Compound  Case  Method  Remark  Distance from the sulfur atom to its nearest nickel neighbor [angstrom]
activated complex for sulfur diffusion into the (110) face of NiAl terminated by aluminum and nickel  1.4 S atoms/nm², between its most stable site on the surface and that 2.15 to 4.3 Å deep  rev-vdW-DF2  the saddle leads to a state with a displaced host atom  2.14